First-principles data

Crystal  Symmetry  Case  Functional  Result
CaCl₂I₂Rb₂  I4/mmm, No. 139  at 6 gigapascals  r²SCAN  computed min. direct gap 4.471 eV
Ba₄CaTe₅  I4/mmm, No. 139  +0.8% (110) biaxial strain  r²SCAN  mean atomic volume 42.6 Å³/atom